At the r2SCAN+rVV10 level, the reaction Si2Cl6 → SiCl3* + SiCl3* (dissociative adsorption; SiCl3 = trichlorosilyl) on clean anatase TiO2 (101) surface (1.16 nm² cell) (remark: charges from the smooth valence density) shows a Bader charge QB (reacting Ti, TS) of 2.26 e and a Bader charge QB (reacting O, TS) of -1.48 e.